We ran HSE06 on ordered Mg₀.₄Zn₀.₆S₀.₆Te₀.₄ (R3m, #160) and found that its theoretical E_g is 1.56 eV. We ran PET-OMAD-S (machine-learned potential) on a neutral Pd interstitial in CaPd4Al6 (P-6m2) (33-atom cell, from the pure elements) and found that its formation energy E_f is 0.36 eV. We ran PBEsol on Zr_Ti in Ti₂Si₃ (P6₃/mmc, #194) (1 in 16) and found that its energy of substitution is -0.18 eV. We ran BEEF-vdW on KNaPdSe2 (Cmc21) and found that its theoretical smallest direct gap is 1.388 eV. We ran SCAN+rVV10 on ordered Mg₀.₅Zn₀.₅S₀.₈₇₅Se₀.₁₂₅ (Pm, #6) and found that its theoretical largest gap near E_F is 2.618 eV and its theoretical HOMO-LUMO gap is 2.618 eV. When ZrSi₂(100) surface (Cmcm, #63) (7.3 Å film) is calculated with r2SCAN, the work function φ is 4.54 eV. Measurements on ZrSi2 (Cmcm) find a work function of 3.9 eV. When Ag₂In₅Sn (Cm, #8) is calculated with HSEsol, the theoretical E_g is 0.00 eV. When Pt₃Au (C2/m, #12) is calculated with SG4, the density of electronic states g(E) within roughly 0.4 eV on either side of the Fermi level is 1.166 states/eV per atom. When CrMoCN (P3̄m1, #164) is calculated with HSE06, the density of electronic states g(E) within roughly 0.4 eV on either side of the Fermi level is 0.306 states/eV per atom. When ScZr₄N₄(001) surface (I4/m, #87) (4.5 Å film) is calculated with PBEsol, the surface formation energy is 1.63 J m-2. We ran r2SCAN on Ge substituting for P in KAu2PSe4 (I222) (1 in 4) and found that its lattice parameter a is 6.608 angstrom, its lattice constant b is 7.807 angstrom, its c-axis length is 8.636 angstrom, its mean distance between the dopant and its 4 nearest neighbours is 2.378 angstrom and its ΔV_atom/V_atom is -2.364 %. When SrAu₃Ga₂ (P6/mmm, #191) is calculated with r2SCAN, the atomic volume is 20.6 A^3/atom. When Hf₂ZrNi₄Ge₂Si₂ (Imm2, #44) is calculated with PBEsol, the formation energy from the elements is -0.87 eV atom⁻¹. When a neutral Ti-on-Nb antisite in Zr2Ti3NbN6 (P3m1) (48-atom cell) is calculated with MS0 (remark: doubtful: the cells may differ in a second way, such as a distortion that only some of them made, so their differences needn't come from the stated change), the density of electronic states g(E) within roughly 0.4 eV on either side of the Fermi level is 0.376 states/eV per atom. When ordered AlP₀.₆As₀.₂Sb₀.₂(112̄0) surface (R3m, #160) (8.0 Å film) is calculated with r2SCAN, the surface formation energy is 0.78 J m-2. When a thin film exposing the (110) face of SrSiAs₂ (about 10 Å thick (on the ordered crystal's own axes)) is calculated with HSE12, the electron affinity χ is 2.84 eV. When La₆CoZn₂ (P6̄2m, #189) is calculated with WC, the density of electronic states g(E) within roughly 0.4 eV on either side of the Fermi level is 1.239 states/eV per atom. When RbLiZnO2 (C2/m) is calculated with r2SCAN, the hole effective mass m_h* harmonically averaged over directions is 1.539 m0. We ran HISS on Sr₂Cu₂Zn(100) surface (Immm, #71) (8.5 Å film) and found that its density of electronic states g(E) within roughly 0.2 eV on either side of the Fermi level is 0.517 states/eV per atom. When the (11-20) surface of Ga3AlAs4 (P3m1) (8.0 Å film) is calculated with r2SCAN, the electron affinity χ is 3.77 eV. When ordered CaNi₂Al₁.₅Ga₀.₅ (C222, #21) is calculated with LDA (remark: doubtful: it includes the strain energy of another functional's geometry), the formation energy from the elements is -0.43 eV atom⁻¹. We ran HSE06 on SrMnF₆(112̄0) surface (R3̄m, #166) (7.1 Å film) and found that its maximum local spin moment is 2.628 μ_B. When an ultrathin sheet of TlCdFBr₂ (P2₁/m, #11) (2 layers) is calculated with LDA, the cleavage energy is 0.23 J m-2. When ordered Ba₀.₅Sr₀.₅Al(110) surface (Cmcm, #63) (8.8 Å film) is calculated with HSE06, the density of electronic states g(E) within roughly 0.2 eV on either side of the Fermi level is 0.788 states/eV per atom. We ran OFR2 on Ni₃P (Cmcm, #63) (remark: doubtful: it includes the strain energy of another functional's geometry) and found that its formation energy from the elements is -0.42 eV atom⁻¹. In the lab, Ni3P (I-4) shows a formation enthalpy of -220 kJ/mol. When YFeI (C2/m, #12) is calculated with PBEsol+DMFT, the maximum long-time d-shell magnetic moment in the paramagnetic phase is 0.728 μ_B, the max. d-shell μ_inst is 1.907 μ_B and the m*/m_band is 1.950. When Fe₄AsPO₁₁ (P1, #1) is calculated with r2SCAN (remark: not the ground state), the crystal density is 4.491 g/cc, the ⟨d_NN⟩ is 1.729 angstrom, the lattice parameter a is 5.032 angstrom, the lattice constant b is 6.458 angstrom, the c-axis length is 6.559 angstrom and the average distance between As and its 4 nearest neighbours is 1.697 angstrom. When Na substituting for Ca in CaRuNiSi2 (I-4m2) (1 in 5) is calculated with PBEsol, the density of electronic states g(E) within roughly 0.4 eV on either side of the Fermi level is 0.430 states/eV per atom. When PtPdTe₂Se₂ (P2₁/c, #14) is calculated with rSCAN (remark: doubtful: it includes the strain energy of another functional's geometry), the formation energy from the elements is -0.24 eV atom⁻¹. We ran optPBE-vdW on IrCoCuAl(110) surface (F4̄3m, #216) (8.2 Å film) and found that its work function φ is 4.96 eV. When the (110) surface of Ti3GaC (C2/m) (11.8 Å film) is calculated with PBEsol, the density of electronic states g(E) within roughly 0.2 eV on either side of the Fermi level is 0.809 states/eV per atom. We ran r²SCAN+D3(BJ) on an ultrathin sheet of LaFI₂ (P6₃/mmc, #194) (1 layer) and found that its ionisation energy is 6.78 eV.